We ran ωB97X-D3(BJ) on the Pt(CH2)(CH3)(CO)2 + CH4 abstraction channel of the gas-phase Pt(CH3)2(CO)2 + CH3 reaction and found that its first product's Hirshfeld charge on platinum is 0.25 e, its d(C–H) of the new bond in the second product is 1.10 Å, its second-product Mayer bond order for the newly created C–H bond is 1.00 and its Hirshfeld charge of the carbon atom in the second product is -0.17 e.